La$_{3}$Ag$_{2}$Ga$_{4}$ (C2/m, #12)
functional: PET-OMat-S (machine-learned potential)
lowest zone-center optical phonon frequency (negative if imaginary): 46.28 1/cm

In2Ga2AlN5 (Cm), Si substituting for N (next to 2 Ga and 2 In), 1 in 25
functional: EV93
total spin moment per cell: 1 Bohr magnetons
largest single-site spin moment (m$_{max}$): 0.175 Bohr magnetons

SnSi$_{13}$ (I-4m2, #119)
functional: HLE16
calculated maximum gap around the Fermi energy: 1.134 eV
calculated energy separation between the highest filled and lowest empty states: 1.134 eV

La$_{2}$Os$_{4}$Ga$_{3}$CuC$_{2}$ (I4mm, #107)
functional: DFT-HSE06
N(E) within ~0.4 eV of E$_{F}$: 0.216 states/eV per atom

TaRuRhGe (I-4m2), (100) surface, 8.0 Å film
functional: DFT-r2SCAN
N(E) within ~0.2 eV of E$_{F}$: 0.705 states/eV per atom

ZnIn$_{5}$Te$_{8}$ (C2, #5), neutral In monovacancy (site 2 of 4), cell size N$_{atoms}$ = 28
functional: BEEF-vdW
N(E) within ~0.4 eV of E$_{F}$: 0.297 states/eV per atom

Fe$_{3}$CuSb$_{4}$Te$_{4}$ (Pm, #6)
functional: HISS
remark: not the ground state; doubtful
volume per atom: 29.6 A^3/atom

Ti4IrCu (P4/mmm), (110) surface, 8.5 Å film
functional: SevenNet-l3i5 (machine-learned potential)
surface energy σ: 1.51 J/m²

CsK$_{3}$Li$_{2}$Sb$_{2}$ (Pm, #6)
functional: DFT-r2SCAN
energy relative to the composition-weighted average of K$_{2}$LiSb and Cs$_{2}$LiSb in their Cmcm forms: 11.52 meV atom⁻¹

MnGeO3 (Cmcm), neutral Ge vacancy, 30-atom cell
functional: PBEsol+SOC
remark: not the ground state
total spin moment per cell: 25.99 Bohr magnetons
largest single-site spin moment (m$_{max}$): 4.448 Bohr magnetons
largest single-atom μ$_{orb}$ (magnitude): 0.007 Bohr magnetons

ZnIn2S4 (P63mc), sheet, 1 layer
functional: rev-vdW-DF2
energy of cleavage: 0.49 J/m²

Co5Cu2 (C2/m)
functional: EAM (force field)
bulk modulus: 158 GPa

PdPtSi$_{2}$S$_{6}$ (Cm, #8)
functional: TASK
median ħω of optical transitions: 6.330 eV

SrAl$_{2}$As$_{2}$ (R-3m, #166), In-on-Al substitution, 1-in-14 replacement
functional: DFT-r2SCAN
cell parameter a: 4.060 angstrom
c lattice constant: 26.32 angstrom
⟨d⟩ from the doped site to its 4 NNs: 2.686 angstrom
change in cell volume per atom: 1.018 %

Fe$_{3}$GaSn$_{2}$ (P6/mmm, #191), neutral Ga-on-Fe antisite defect, supercell size: 36 atoms, reference: pure elements
functional: DFT-PBEsol
defect formation enthalpy ΔH$_{f}$: 0.73 eV

Cs$_{2}$PtF$_{4}$Cl$_{2}$ (I4/mmm, #139)
functional: DFT-PBEsol
θ$_{D}$^el: 139.7 K

Hf$_{4}$AlC$_{2}$Se(11-20) slab (P-6m2, #187), slab thickness = 5.0 Å
functional: DFT-r2SCAN
vacuum work function: 3.64 eV

BiSb$_{2}$GaTe$_{6}$ (P1, #1), 2D sheet, 1 layer thick
functional: DFT-HSE06
calculated smallest valence-to-conduction band gap at the same k-point: 1.415 eV

Ba$_{3}$Zn$_{2}$Ge$_{4}$(110) slab (C2/m, #12), slab thickness = 8.2 Å
functional: DFT-PBEsol
vacuum work function: 3.04 eV

TiSnS3Se (Imm2), (110) surface, 5.0 Å film
functional: DFT-r2SCAN
surface energy σ: 0.37 J/m²

HfTi$_{5}$N$_{6}$ (P4/mmm, #123)
functional: MS-PBEl
N(E) within ~0.4 eV of E$_{F}$: 0.399 states/eV per atom

Mg$_{2}$Zn$_{5}$Te$_{7}$ (Imm2, #44)
functional: DFT (LDA)
calculated maximum gap around the Fermi energy: 1.284 eV
calculated energy separation between the highest filled and lowest empty states: 1.284 eV

monoclinic Hf₄SSeTe₆ (Pm), neutral Oᵢ, 24-atom supercell, referenced to the pure elements
functional: rVV10
defect formation enthalpy ΔH$_{f}$: -4.17 eV

Ba$_{2}$Au$_{4}$In$_{3}$Sb (P-4m2, #115)
functional: rMS-RPBEl
N(E) within ~0.4 eV of E$_{F}$: 0.507 states/eV per atom